DFT results

V-substituted 3C-SiC (F-43m) at a doping level of 1.5×10²¹ atoms/cm³ (3.12% of Si lattice positions), periodic array of neutral dopants, at the undoped r2SCAN lattice, site symmetry -42m, no spin-orbit coupling by r²SCAN (remark: not checked against measurements; another form is close in energy, and other methods may prefer it) → net magnetic moment per dopant 1 Bohr magnetons, atom-resolved magnetic moment M(V) 0.96 Bohr magnetons, magnetic moment on the nearest neighbors of V -0.08 Bohr magnetons